We ran DFT-r2SCAN on monoclinic CaFe$_{3}$Al$_{9}$ in C2/m and found that its Fe–Al nearest-neighbor distance is 2.50 Å and its Ca–Al nearest-neighbor distance is 3.08 Å. When ScMn6Ge6 in Immm is calculated with DFT-r2SCAN, the principal component of the electric field gradient at the scandium site is -2.03 ×10²¹ V/m², the η of the EFG at Sc is 0.13, the magnitude of C$_{Q}$(Sc) is 10.8 MHz and the highest nuclear quadrupole resonance frequency of scandium is 2.32 MHz. We ran DFT-r2SCAN on K6PdF12 in R-3 and found that its V/N is 18.8 Å³/atom. When orthorhombic NiVO$_{4}$ in Imma is calculated with r²SCAN+U, the electron band mass is 2.70 m_e. We ran DFT-r2SCAN on rhombohedral ZrTi$_{2}$Co$_{9}$ in R-3m and found that its average net Bader charge per Zr atom is 1.62 e, its average net Bader charge per Ti atom is 1.36 e and its average net Bader charge per Co atom is -0.48 e. When orthorhombic Ag$_{5}$BiS$_{4}$ in Pmmn is calculated with DFT-r2SCAN, the bulk modulus B$_{0}$ is 34 GPa. We ran DFT-r2SCAN on orthorhombic La$_{2}$Al$_{2}$GeS$_{8}$ in Cmc2$_{1}$ and found that its La 5d electron count per atom (filled states) is 1.6, its La 4f electron count per atom (filled states) is 0.2, its La 4f-band center vs. VBM (occupied states) is -1.47 eV, its Al 3p electron count per atom (filled states) is 1.6, its Ge 4s electron count per atom (filled states) is 1.2 and its Ge 4s-band center vs. VBM (occupied states) is -9.85 eV. We ran DFT-r2SCAN on rhombohedral Ag$_{4}$Ga$_{3}$ in R-3 and found that its maximum ρλ over the transport axes is 17.2 ×10⁻¹⁶ Ω m². When orthorhombic Ba$_{3}$Ga$_{2}$Al$_{3}$ in Cmcm is calculated with DFT-r2SCAN, the maximum ρλ over the transport axes is 71.9 ×10⁻¹⁶ Ω m². We ran DFT-r2SCAN on kappa-Zr$_{9}$Mo$_{4}$S and found that its maximum ρλ over the transport axes is 33.4 ×10⁻¹⁶ Ω m². When trigonal HgP$_{2}$ in P-3m1 is calculated with r²SCAN+rVV10, the energy above the convex hull is 43 meV per atom, the cohesive energy per atom is 2.57 eV per atom, the crystal density is 6.36 g/cm³ and the formation energy with SOC is 0.060 eV per atom. We ran DFT-r2SCAN on orthorhombic CaAuCd in Pnma and found that its wavelength of the dip in reflectivity is 630 nm and its reflectance at the dip minimum is 56 %. We ran r²SCAN+rVV10 on orthorhombic BiSbS$_{3}$ in Pnma and found that its ⟨V$_{Bader}$⟩(Bi) is 22.8 Å3, its ⟨V$_{Bader}$⟩(Sb) is 21.6 Å3 and its ⟨V$_{Bader}$⟩(S) is 26.5 Å3. When HoP3O9 in Cc is calculated with DFT-r2SCAN, the density-of-states mass of conduction electrons is 0.55 m_e, the CB effective density of states at 300 K is 1e+19 cm⁻³, the energy of the next conduction band above the lowest one is 0.96 eV, the m$_{h}$* is 7.7 m_e, the effective hole mass for density of states calculations is 10 m_e and the effective density of states for holes at T = 300 K is 8.2e+20 cm⁻³. When huebnerite manganese tungsten oxide is calculated with r²SCAN+U, the magnetization M is 0.00 μB/atom. When monoclinic Pd$_{2}$Au$_{3}$Sn$_{2}$ in C2/m is calculated with DFT-r2SCAN, the imaginary part of the dielectric constant due to interband transitions at 0.5 eV is 64, the imaginary part of the dielectric constant due to interband transitions at 0.75 eV is 50, the imaginary part of the dielectric constant due to interband transitions at 1 eV is 39, the imaginary part of the dielectric constant due to interband transitions at 1.25 eV is 31, the imaginary part of the dielectric constant due to interband transitions at 1.5 eV is 29 and the imaginary part of the dielectric constant due to interband transitions at 2 eV is 18. When orthorhombic NbV$_{2}$Si in Cmcm is calculated with DFT-r2SCAN, the wavelength of the dip in reflectivity is 460 nm and the reflectance at the dip minimum is 51 %. When rhombohedral Ba$_{2}$AuAl$_{6}$Si$_{4}$ in R-3m is calculated with DFT-r2SCAN, the average net Bader charge per Ba atom is 1.23 e, the average net Bader charge per Au atom is -3.71 e, the average net Bader charge per Al atom is 1.80 e and the average net Bader charge per Si atom is -2.39 e. When orthorhombic Nb$_{6}$WAl in Amm2 is calculated with DFT-r2SCAN, the absorption cross section per unit volume of a small sphere in water from 400 to 700 nm is 12 μm²/μm³ and the absorption cross section per unit volume of a small sphere in water from 700 to 1350 nm is 3.0 μm²/μm³. When tetragonal MgTaSn in P4/nmm is calculated with DFT-r2SCAN, the shear modulus of elasticity is 37.3 GPa, the Young's modulus E is 98.5 GPa, the lateral contraction ratio ν is 0.32, the crystal density is 8.54 g/cm³, the bulk modulus (K) is 91.5 GPa and the A^U is 3.5. We ran r²SCAN+U on RbPb2PuCl8 in P-1 and found that its theoretical smallest direct band-gap energy E$_{g}$,dir is 1.97 eV and its bandgap calculated with spin–orbit coupling (SOC) is 1.79 eV. When NbCoIrAl in F-43m is calculated with DFT-r2SCAN, the interband threshold energy E$_{ib}$ is 0.83 eV, the solar absorptivity of the opaque material is 48 %, the daylight transmittance of a 10 nm film is 18 % and the average imaginary part of the interband relative permittivity (800–2500 nm) is 7.2. We ran r²SCAN+rVV10 shifted to the HSE06 gap on rhombohedral CsCePo$_{2}$ in R-3m and found that its real part of the refractive index at 589 nm with the electric field perpendicular to c is 2.70 and its c-axis refractive index at 589 nm is 2.50. We ran r²SCAN+U+rVV10 on monoclinic Cr$_{2}$VI$_{6}$ in C2/m and found that its average net Bader charge per Cr atom is 1.12 e, its average net Bader charge per V atom is 1.22 e and its average net Bader charge per I atom is -0.58 e.